Simulation summary

According to PBEsol, Vac_Zn (q = 0) (site 1 of 2) in Ru4Zn2GaGe (P4/mmm, #123) (supercell size: 32 atoms, reference: pure elements) has a formation enthalpy of 2.1 eV. At the HISS level, a Rb2NaLaF6(100) slab (I4/m, #87) (slab thickness = 6.3 Å) shows a computed band gap Eg of 8.2 eV. At the HSE06 level, Zr2Ag2InSn3 (Fmmm) shows a near-Fermi-level density of states (DOS, window half-width ≈ 0.4 eV) of 0.376 states/eV per atom and a mixing energy relative to ZrAgIn2 and ZrAgSn2 in the P4/mmm structure of -8.435 meV/atom. At the HSE06 level, NpRh2Ge2 (I4/mmm, #139) shows a near-Fermi-level density of states (DOS, window half-width ≈ 0.2 eV) of 0.327 states/eV per atom, a spin polarization around the Fermi energy of 8.18 % and a largest single-site spin moment (m_max) of 3.820 μ_B. At the r2SCAN+D3(BJ) level, Cl_F (site 5 of 6) in AuAs2F12 (P-1, #2) (1 out of 24) shows a near-Fermi-level density of states (DOS, window half-width ≈ 0.4 eV) of 0.162 states/eV per atom. According to PET-OMat-S (machine-learned potential), VFe2Sn3 (Cmmm, #65) has a V/N of 19 Å³ per atom. At the HSEsol level, the (110) surface of SnGe2Se2Te (Cmc21) (17.1 Å film) shows a CBM depth below vacuum of 3.6 eV. According to PBEsol, Ta2Nb4CN5 (C2/m, #12) has a lowest optical phonon frequency at Γ (imaginary shown as negative) of 137.1 cm^-1. At the WC level, Hf2ScPdCu2Zn3 (Amm2, #38) shows a near-Fermi-level density of states (DOS, window half-width ≈ 0.4 eV) of 0.732 states/eV per atom. According to PET-OMAD-S (machine-learned potential), ZrAuZn2 (Fm-3m, #225) has a lowest optical phonon frequency at Γ (imaginary shown as negative) of 99.88 cm^-1. According to r2SCAN, CuAlF6 (R-3, #148) has a lattice parameter along the a axis of 4.784 Å, a c-axis length of 12.80 Å, a theoretical density of 4.014 g/cm3, an average nearest-neighbor distance ⟨dNN⟩ of 1.818 Å and a minimum nearest-neighbour distance of 1.807 Å. According to HSE03, a film, in (10-10) orientation, of MgIn2As2 (slab thickness of about 10 Å, indexed in the ordered cell, In atoms nearest the surface replaced with Al) has a computed band gap Eg of 0.0 eV.